First-principles data

- orthorhombic CaAl<sub>4</sub>S<sub>7</sub> [Pmn2<sub>1</sub>]: DFT-r2SCAN α<sub>e</sub> 1.82, polaron binding energy E<sub>pol</sub> (electron) 79 meV, electron polaron effective mass 1.1 mₑ, ⟨ħω_LO⟩ 42 meV
- orthorhombic La<sub>2</sub>BiCuS<sub>5</sub> [Pnma]: HSE06 with spin–orbit coupling a-axis electrical conductivity per relaxation time σ/τ of the undoped material at 900 K 0.00042 ×10¹⁸ per Ω m s, σ<sub>bb</sub>/τ at zero doping and T = 900 K 0.00061 ×10¹⁸ per Ω m s, undoped conductivity σ along lattice vector c divided by scattering time τ at 900 K 0.00019 ×10¹⁸ per Ω m s